First-principles data

Mg2HgSeS2 (Cmc21) was studied in r2SCAN+rVV10, where its theoretical band gap equals 2.2 eV. Within HSE06, AuCl2 (P-1) is found to have a theoretical band gap of 1.4 eV.